First-principles data

a-Ta3N5, reaction Ta-N + H2O → Ta-OH + H-N of one molecule with one Ta-N bond, at one 1.93 Å bond picked for a low transition state and for a low product, with the attacked Ta bonded to 6 N, and the leaving N to 2 Ta at an angle of 145° to the bond, in the product / r2SCAN+rVV10 (remark: a learned potential made the glass; other bonds change too; the attacked bond doesn't fully break) / distance from the attacked Ta to the leaving N: 2.06 Å / distance from the attacked Ta to the molecule's O: 2.43 Å / distance from the molecule's O to the transferred H: 2.38 Å / distance from the leaving N to the transferred H: 1.03 Å